First-principles data

Task: estimate the ωB97M-V with measured sublimation enthalpies result for the reaction RuCl2(CO)3(g) + 3 N2O(g) → Ru(s) + 3 CO2(g) + Cl2(g) + 3 N2(g) (remark: this method missed its lab check).
Answer: reaction enthalpy at 298 K -8.92 eV

Q: What does ωB97M-V with measured sublimation enthalpies give for the reaction MoOCl3(g) + NH3(g) → Mo(s) + 1/2 N2(g) + 1/2 O2(g) + 3 HCl(g) (remark: this method missed its lab check)?
A: The reaction enthalpy at 298 K is 2.14 eV.

Q: What does CCSD(T) with measured sublimation enthalpies give for the reaction 1/6 AlH3(N(CH3)3)(g) + IrCl(CO)3(g) → Ir(s) + 1/6 AlCl3(g) + 1/6 N(CH3)3(g) + 3 CO(g) + 1/2 HCl(g)?
A: The reaction enthalpy at 298 K is 0.78 eV.